Compound & Space group & Case & Theory & Remark & Result \\
\hline
rhombohedral PtCu₆ & R-3m & Au at the Pt position (Au(Pt)), 1/4 substitution & MACE-MPA-0 (machine-learned potential) & - & substitution energy E_sub 0.42 eV \\
orthorhombic Ti₈Cd₂CuAg & Pmm2 & - & DFT (PBEsol) & - & DOS within ~0.4 eV of EF 0.920 states/eV per atom; arithmetic mean of the Voigt and Reuss shear moduli 38.86 GPa; Hill Young's modulus EH 104.9 GPa; max. Γ phonon freq. (computed cell) 286.0 1/cm; isotropic Poisson ratio (VRH) 0.349; longitudinal acoustic velocity (polycrystalline average) 5.088 km s⁻¹ \\
tetragonal Ni₂CuAl & I4/mmm & (100) facet, t_film = 9.3 Å & r2SCAN meta-GGA & - & work function φ 4.68 eV \\
tetragonal CrRh₂Co & I4/mmm & (100) facet, t_film = 5.6 Å & r2SCAN meta-GGA & - & average nearest-neighbor distance 2.577 Å; slab thickness between the outermost nuclei 3.763 Å; closest atom–atom distance 2.552 Å \\
zinc-blende CdS & F-43m & Ni at the Cd position (Ni(Cd)), 1/16 substitution & optB86b-vdW & - & total magnetization of the cell 1.998 μ_B; largest on-site spin moment 1.216 μ_B \\
Y2PdAu3Ga4 & C222 & Sn substituting for Ga (site 2 of 3), 1 in 12 & r2SCAN meta-GGA & - & substitution energy E_sub 0.48 eV \\
tetragonal BaTaRuAs₂ & I-4m2 & Si at the As position (Si(As)), 1/10 substitution & MS0 & doubtful: it includes the strain energy of another functional's geometry & substitution energy E_sub 0.99 eV \\
triclinic InGa₃Al₃Sb₇ & P1 & neutral O interstitial (Oᵢ), pure-element reservoirs, 28-atom supercell & DFT (PBEsol) & - & formation energy -2.09 eV \\